DFT results

HSE06 predicts that As incorporated on the Si sublattice adjacent to Ga incorporated on the Si sublattice in low quartz (SiO₂) (charge +1, spin 1/2, about C1 symmetry, nucleus: As with 4 O at 1.65 to 1.68 Å, part of the defect, 4.39 Å from the atom with the most spin) (remark: HSE06, which gave the structure, may spread the hole too far; the isotropic part lacks core polarization; in a test radical the isotropic part was over 25% off the all-electron value) has a ⁷⁵As A-tensor principal value closest to zero of -1.68 MHz, a ⁷⁵As A-tensor principal value (second largest in magnitude) of -2.13 MHz and a principal HFCC A(⁷⁵As), greatest in magnitude of -2.16 MHz.
HSE06 predicts that Ti on Ga's site in zinc-blende GaAs (space group F-43m) (charge 0, spin 1/2, about D2d symmetry, nucleus: As with 3 Ga at 2.45 to 2.46 Å and 1 Ti at 2.51 Å, 2.51 Å from the atom with the most spin, mean of 4 alike) (remark: the isotropic part lacks core polarization; in a test radical the isotropic part was over 25% off the all-electron value) has a ⁷⁵As A-tensor principal value closest to zero of -40.8 MHz, a ⁷⁵As A-tensor principal value (second largest in magnitude) of -43.8 MHz and a principal HFCC A(⁷⁵As), greatest in magnitude of -57.8 MHz.